With RPA, on RPBE's structures, we obtain for a ThScGe<sub>4</sub>(113) slab [Amm2] (sites: 1) a nitrogen adsorption energy in the random phase approximation of -0.89 eV.